First-principles data

barium gallium molybdenum sulfide BaGa2MoS6 (space group P21, No. 4)
functional: r2SCAN meta-GGA
mean atomic volume: 25.4 Å^3/atom

copper vanadium oxide CuVO2 (space group R-3m, No. 166)
functional: r2SCAN meta-GGA
remark: the magnetic order is undecided
magnetic moment: 0.00 μB/atom

Ti2La2O3Te2 (space group I4/mmm, No. 139)
functional: r2SCAN+U
ρ: 6.17 g cm⁻³

lanthanum niobium selenide LaNbSe4 (space group P2/c, No. 13)
functional: r2SCAN+rVV10
formation energy: -1.41 eV atom⁻¹